First-principles data

Calculations on amorphous Hf68Si32 oxide with r2SCAN meta-GGA (remark: a learned potential made the glass) yield a static dielectric constant of 13.1.
Calculations on 22In₂O₃-42.7ZnO-35.4SnO₂ glass (mol%) with r2SCAN meta-GGA (remark: a learned potential made the glass) yield a static dielectric constant of 15.2.
Calculations on Hf₀.₈₁Al₀.₁₃Si₀.₀₆O₁.₀₇N₀.₅₇₆ glass with r2SCAN meta-GGA (remark: a learned potential made the glass) yield a static dielectric constant of 21.6.
Calculations on La₀.₅Si₀.₃₉Mg₀.₁₁O₁.₁₅₂N₀.₃₂₅ glass with r2SCAN meta-GGA (remark: a learned potential made the glass) yield a static dielectric constant of 17.9.
With r2SCAN meta-GGA, we obtain for Si₄₄C₂₈N₂₈ glass (2.379 g/cc) (remark: a learned potential made the glass) a static dielectric constant of 8.76.
With r2SCAN meta-GGA, we obtain for 79SiO₂-21ZrO₂ glass (mol%) (remark: a learned potential made the glass) a static dielectric constant of 5.46.
With r2SCAN meta-GGA, we obtain for amorphous Si65Ba35 oxynitride with 29% N (remark: a learned potential made the glass) a static dielectric constant of 10.3.
Calculations on 60.2SiO₂-20.5La₂O₃-19.3MgO glass (mol%) with r2SCAN meta-GGA (remark: a learned potential made the glass) yield a static dielectric constant of 12.2.
Calculations on Al₀.₃₇La₀.₃₃Hf₀.₃O₀.₇₀₈N₀.₆₂₈ glass with r2SCAN meta-GGA (remark: a learned potential made the glass) yield a static dielectric constant of 19.6.
Calculations on 51.8TiO₂-31.1SiO₂-13.5HfO₂-3.6Al₂O₃ glass (mol%) with r2SCAN meta-GGA (remark: a learned potential made the glass) yield a static dielectric constant of 13.9.
Calculations on 62.7ZrO₂-13.3Al₂O₃-16.9TiO₂-7.2Sc₂O₃ glass (mol%) with r2SCAN meta-GGA (remark: a learned potential made the glass) yield a static dielectric constant of 20.8.
With r2SCAN meta-GGA, we obtain for amorphous Al74Sr15Zr11 oxide (remark: a learned potential made the glass) a static dielectric constant of 9.93.
Calculations on 67.5SiO₂-23.8La₂O₃-8.6Al₂O₃ glass (mol%) with r2SCAN meta-GGA (remark: a learned potential made the glass) yield a static dielectric constant of 11.3.
With r2SCAN meta-GGA, we obtain for 86.4ZrO₂-13.6La₂O₃ glass (mol%) (remark: a learned potential made the glass) a static dielectric constant of 22.5.
With r2SCAN meta-GGA, we obtain for amorphous Ge33S67 (remark: a learned potential made the glass) a static dielectric constant of 5.98.
Calculations on Al₀.₇₁Hf₀.₂₉O₁.₃₈₈N₀.₁₇₂ glass with r2SCAN meta-GGA (remark: a learned potential made the glass) yield a static dielectric constant of 12.7.
Calculations on Zr₀.₄₁Hf₀.₃₂Al₀.₂₇O₁.₄₂₇N₀.₂₉₂ glass with r2SCAN meta-GGA (remark: a learned potential made the glass) yield a static dielectric constant of 21.3.
Calculations on 70.5HfO₂-15.6Al₂O₃-13.9ZrO₂ glass (mol%) with r2SCAN meta-GGA (remark: a learned potential made the glass) yield a static dielectric constant of 17.9.
With r2SCAN meta-GGA, we obtain for amorphous Al74La26 oxynitride with 37% N (remark: a learned potential made the glass) a static dielectric constant of 16.3.
Calculations on 64.4SiO₂-13Y₂O₃-22.6GeO₂ glass (mol%) with r2SCAN meta-GGA (remark: a learned potential made the glass) yield a static dielectric constant of 6.83.
Calculations on 44.2Al₂O₃-29.5ZnO-10.9Na₂O-15.5SiO₂ glass (mol%) with r2SCAN meta-GGA (remark: a learned potential made the glass) yield a static dielectric constant of 8.30.
With r2SCAN meta-GGA, we obtain for amorphous Sb29Ge22Se49 (remark: a learned potential made the glass) a static dielectric constant of 22.7.
With r2SCAN meta-GGA, we obtain for amorphous Hf51Ti27Si22 oxide (remark: a learned potential made the glass) a static dielectric constant of 16.6.
Calculations on 36.1Ta₂O₅-63.9TiO₂ glass (mol%) with r2SCAN meta-GGA (remark: a learned potential made the glass) yield a static dielectric constant of 22.8.
With r2SCAN meta-GGA, we obtain for 62HfO₂-27SiO₂-11ZrO₂ glass (mol%) (remark: a learned potential made the glass) a static dielectric constant of 14.2.
Calculations on Ge₂₄Ag₁₉Se₃₇S₂₀ glass with r2SCAN meta-GGA (remark: a learned potential made the glass) yield a static dielectric constant of 13.2.
With r2SCAN meta-GGA, we obtain for Ge₃₇Sn₁₃Te₂₉Se₂₁ glass (remark: a learned potential made the glass) a static dielectric constant of 33.4.
Calculations on Hf₀.₉₁La₀.₀₉O₁.₀₁₉N₀.₆₂₄ glass with r2SCAN meta-GGA (remark: a learned potential made the glass) yield a static dielectric constant of 24.8.
With r2SCAN meta-GGA, we obtain for amorphous B54Zr22K15Al9 oxide (remark: a learned potential made the glass) a static dielectric constant of 7.39.
With r2SCAN meta-GGA, we obtain for 53HfO₂-25TiO₂-22SrO glass (mol%) (remark: a learned potential made the glass) a static dielectric constant of 18.5.
Calculations on amorphous Al63La30Ti7 oxide with r2SCAN meta-GGA (remark: a learned potential made the glass) yield a static dielectric constant of 14.0.
Calculations on amorphous Si66Y23P11 oxide with r2SCAN meta-GGA (remark: a learned potential made the glass) yield a static dielectric constant of 6.27.